First-principles data

r²SCAN run on non-crystalline In-Ga oxide of metal composition In:Ga = 1:5, O atom (bonded to 1 In and 2 Ga; 2.99 Å from the defect) at an O vacancy holding one H (charge +1; as H on metal; the missing O was bonded to 1 In and 2 Ga; nearest metals Ga at 1.8 Å, In at 2.3 Å, Ga at 3.0 Å, Ga at 3.6 Å and Ga at 3.7 Å) (remark: not checked against measurements; a learned potential made the glass; includes a lasting rearrangement of the glass; without the cell's charged background, about 0.2 eV higher per unit of positive charge; with the core hole its sign may differ) finished: initial-state oxygen 1s core-electron binding energy minus its mean value in the film without defects = -0.11 eV, initial-state O 1s core-level shift (CLS) from the same atom's binding energy in the pristine structure = 0.06 eV
r²SCAN run on a-In–Ga–Zn–O with cation ratio In:Ga:Zn = 3:2:1, O atom (bonded to 4 In; 3.61 Å from the defect) at interstitial H (charge -1; as a hydroxyl; nearest metals Ga at 2.5 Å, In at 2.6 Å, Zn at 2.6 Å, Zn at 3.0 Å and In at 3.1 Å) (remark: not checked against measurements; a learned potential made the glass; it may ionize in a larger cell; metals trap two of the electrons, and in HSE06 such forms are almost never as stable as charge +1; includes a lasting rearrangement of the glass; without the cell's charged background, about 0.2 eV higher per unit of positive charge; with the core hole its sign may differ) finished: initial-state oxygen 1s core-electron binding energy minus its mean value in the film without defects = -0.14 eV, initial-state O 1s core-level shift (CLS) from the same atom's binding energy in the pristine structure = -0.03 eV